First-principles data

Compound	Case	Functional	Remark	Result
6H SiC (10-10) contacted by NaCl-type TbTe (100)	-	r²SCAN+rVV10 with HSE06 band edges	this method failed a lab check: a barrier's change between two metals on one substrate; 4f levels left out	Φ$_{Bn}$ 1.38 eV; Φ$_{Bp}$ 1.53 eV
Ga (010) in contact with quartz-structured SiO$_2$ (0001)	-	r²SCAN+rVV10 with HSE06 band edges	-	Φ$_{Bn}$ 2.67 eV
Immm Ti3B4(001) on P41212 SiO2(001)	-	r²SCAN+rVV10 with HSE06 band edges	this method failed a lab check: a barrier's change between two metals on one substrate	Φ$_{Bn}$ 3.00 eV; Φ$_{Bp}$ 4.55 eV
Ge-for-Ga substitution at the Au/β-Ga$_2$O$_3$ interface, Au(001) on β-Ga$_2$O$_3$(100)	2.83 × 10¹⁴ atoms per square centimeter	HSE06	a lone dopant may differ; an idealized interface; the same calculation in r2SCAN failed its lab check on Si and Ge	Schottky barrier height for electrons 0.65 eV; p-type Schottky barrier height 3.53 eV
IrSi/N-terminated diamond (110)	-	r²SCAN with HSE06 band edges	this method failed its lab check	Φ$_{Bn}$ 2.40 eV; Φ$_{Bp}$ 2.90 eV
MoTe$_2$ monolayer supported on CoSi$_2$ (110)	-	r²SCAN+rVV10 with HSE06 band edges	this method failed a lab check: a barrier's change between two contacts, against spectra	Φ$_{Bn}$ 0.516 eV; Φ$_{Bp}$ 0.859 eV
SnS monolayer supported on NiAl (110)	-	r²SCAN+rVV10 with HSE06 band edges	this method failed a lab check: a barrier's change between two contacts, against spectra	Φ$_{Bn}$ 0.932 eV; Φ$_{Bp}$ 1.205 eV
trigonal CaCd$_2$Sb$_2$ (10-11) contacted by tetragonal Ti$_5$Te$_4$ (110)	-	r²SCAN+rVV10 with HSE06 band edges	this method failed a lab check: a barrier's change between two metals on one substrate	Φ$_{Bn}$ 0.50 eV; Φ$_{Bp}$ 0.07 eV